Computed values

At the r2SCAN+rVV10 level, a C atom (bonded to N and 3 C) of gaseous (tert-butylimido)tris(diethylamido)niobium (Nb(NtBu)(NEt2)3) (isolated molecule) shows a length of the C–N bond of 1.44 angstrom and a C–C bond length of 1.53 angstrom.

At the PBEsol at r2SCAN's lattice level, carbon substituting for silicon next to hafnium substituting for silicon in β-Si3N4 (defect charge -1, near-Cs geometry, strictly C1) shows a d_min(C–N) at the defect of 1.375 angstrom.

At the r2SCAN+rVV10 level, a C atom (in C8H19N2OW; bonded to N and 3 C; one of 2 alike) of the adsorbed product of the step O-W(NtBu)2(NMe2)* + H2O → O-W(NtBu)2(OH)* + HNMe2 (earlier: W(NtBu)2(NMe2)2 binds at O-H and loses NMe2 as HNMe2) on silanol-terminated SiO2 (α-cristobalite, (101) face) with 4.9 single ≡Si–OH sites per nm² (at a coverage of 0.61/nm²) (remark: the product may have lower forms) shows a length of the C–N bond of 1.44 angstrom, a C–C bond length of 1.53 angstrom and a height above the topmost non-hydrogen atom of the adsorbate-free surface of 2.7 angstrom.

At the PBEsol at r2SCAN's lattice level, C on O's site next to N on O's site in α-Al2O3 (space group R-3c) (charge -1, C1 symmetry) shows a C–N bond length at the defect of 1.770 angstrom and an interatomic distance d_N–Al from the defect N, averaged over 2 adjacent Al atoms of 1.853 angstrom.

According to r2SCAN+rVV10, a C atom (in C10H24MoN3; bonded to N and 3 C; one of 2 alike) of the adsorbed product of the step Si-H* + Mo(NtBu)2(NMe2)2 → Si-Mo(NtBu)2(NMe2)* + HNMe2 on H-terminated Si(100)-(2×1) (one H per dimer atom) (at a coverage of 0.85/nm²) (remark: the product may have lower forms) has a length of the C–N bond of 1.45 angstrom, a C–C bond length of 1.53 angstrom and a height above the topmost non-hydrogen atom of the adsorbate-free surface of 3.8 angstrom.

According to r2SCAN+rVV10, a C atom (bonded to N and 3 C) of gaseous tert-butylhydrazine (tBuNHNH2) (molecule in vacuo) has a length of the C–N bond of 1.48 angstrom, a d_min(C–C) of 1.52 angstrom and a d_max(C–C) of 1.53 angstrom.

At the r2SCAN+rVV10 level, a C atom (in C6H6N; bonded to N and 2 C) of the adsorbed product of the step OH* + aniline → NHPh* + H2O on hydroxylated monoclinic HfO2 (-111) facet with 2.3 terminal OH and 2.3 μ-OH groups per nm² (at a coverage of 0.76/nm²) (remark: the product may have lower forms) shows a length of the C–N bond of 1.39 angstrom, a C–C bond length of 1.41 angstrom and a height above the topmost non-hydrogen atom of the adsorbate-free surface of 0.9 angstrom.

At the r2SCAN+rVV10 level, a C atom (bonded to N) of gaseous methyl isocyanide (CNMe) (molecule in vacuo) shows a length of the C–N bond of 1.17 angstrom.